formula	space group	theory	result
Mn2FePt8 intermetallic	C2/m	DFT-r2SCAN	states at Fermi level with spin-orbit coupling 0.76 per eV per atom; cohesive energy with spin-orbit coupling 5.12 eV/atom
PtPS	P213	DFT-r2SCAN	wavelength (dip in reflectance) 630 nm; reflectance (dip in reflectance) 17 %
Hf2Ti4TaNb2 intermetallic	P-1	DFT-r2SCAN	colour CIELAB (L*) 81; colour CIELAB (a*) 0.00; colour CIELAB (b*) 1; colour CIELAB (C*) 1
Fr2PbS3	C2/m	r2SCAN+rVV10	energy of formation -0.90 eV per atom
Sc4BiAs2	Cmcm	DFT-r2SCAN	mean interband ε2 from 800 to 2500 nm 13
U2SbN2	I4/mmm	DFT-r2SCAN	field gradient Vzz (Sb) -2.34 ×10²¹ V/m²; field gradient's asymmetry (Sb) 0.89; quadrupole coupling size (Sb) 30.7 MHz; highest NQR line (Sb) 8.27 MHz; field gradient Vzz (N) -0.32 ×10²¹ V/m²; field gradient's asymmetry (N) 0.98
BaAgRhF6	P312	DFT-r2SCAN	nearest neighbours (Rh–F) 1.99 Å; nearest neighbours (Ag–F) 2.42 Å; nearest neighbours (Ba–F) 2.61 Å
scandium titanium beryllium silicide ScTiBe2Si2	P-3m1	DFT-r2SCAN	interband ε2 (0.5 eV) 27; interband ε2 (0.75 eV) 29; interband ε2 (1 eV) 22; interband ε2 (1.25 eV) 23; interband ε2 (1.5 eV) 21; interband ε2 (2 eV) 18
Hf3NiIr2ZnAl2	Amm2	DFT-r2SCAN	field gradient Vzz (Ni) 3.27 ×10²¹ V/m²; field gradient's asymmetry (Ni) 0.34; quadrupole coupling size (Ni) 12.8 MHz; highest NQR line (Ni) 6.52 MHz; field gradient Vzz (Zn) 2.37 ×10²¹ V/m²; field gradient's asymmetry (Zn) 0.08
yttrium nickel silicide Y2NiSi3	Fmmm	DFT-r2SCAN	bulk modulus 112 GPa
Ca3InSb2N	Immm	r2SCAN+rVV10	states at Fermi level with spin-orbit coupling 0.07 per eV per atom
K2Mg5Pb3 intermetallic	I4/mmm	DFT-r2SCAN	reflectance (450 nm) 58 %; reflectance (550 nm) 56 %; reflectance (633 nm) 56 %; reflectance (650 nm) 56 %
Ba2Au2Ga intermetallic	C2/m	DFT-r2SCAN	states at the Fermi level per eV per atom of its element (Ba 5d) 0.60; states at the Fermi level per eV per atom of its element (Au 5d) 0.069; states at the Fermi level per eV per atom of its element (Ga 4s) 0.035; states at the Fermi level per eV per atom of its element (Ga 4p) 1.19
La6In5Al intermetallic	Immm	DFT-r2SCAN	field gradient Vzz (Al) 0.19 ×10²¹ V/m²; field gradient's asymmetry (Al) 0.50; quadrupole coupling size (Al) 0.668 MHz; highest NQR line (Al) 0.192 MHz
Cs2Rb3Br3F2	I4/mmm	r2SCAN+rVV10	electron density of states mass 0.47 m_e; effective density of conduction states at 300 K 8e+18 per cm³; distance to the next conduction band 0.88 eV; hole mass 6.0 m_e; hole density of states mass 9.8 m_e; effective density of valence states at 300 K 7.7e+20 per cm³
BaFe2Nb4O14	P-1	r2SCAN+U	nearest neighbours (Nb–O) 1.81 Å; nearest neighbours (Fe–O) 1.97 Å; nearest neighbours (Ba–O) 2.70 Å